| Formula | Space group | Functional | ΔE_mix vs. R-3c Sc2Se3 and R-3c Sc2Te3 [meV/atom] |
|---|---|---|---|
| monoclinic ordered Sc2Te0.5Se2.5 | C2, No. 5 | HSE | 15.88 |
| monoclinic Sc2Te2Se | Cc, No. 9 | optB86b-vdW | 24.14 |